Calculated properties

When Ba2Pd6GeSb in C2/m is calculated with r2SCAN meta-GGA, the D(E<sub>F</sub>) is 0.42 per eV per atom.

We ran r2SCAN+rVV10 on C<sub>21</sub>H<sub>15</sub>F<sub>2</sub>NO in #4 and found that its distance between the nearest carbon and hydrogen atoms is 1.08 angstrom, its distance between the nearest carbon and nitrogen atoms is 1.30 angstrom, its distance between the nearest carbon and oxygen atoms is 1.36 angstrom, its C–C nearest-neighbor distance is 1.38 angstrom and its distance between the nearest carbon and fluorine atoms is 1.38 angstrom.

When SnSc<sub>2</sub>MgO<sub>6</sub> in #146 is calculated with r2SCAN meta-GGA, the average Mg Bader charge is 1.76 e, the average Sc Bader charge is 2.11 e, the average Sn Bader charge is 2.52 e and the average O Bader charge is -1.42 e.

We ran HSE06 hybrid DFT on VCuSrSe<sub>3</sub> in #11 and found that its computed E<sub>gap</sub> is 0.9 eV.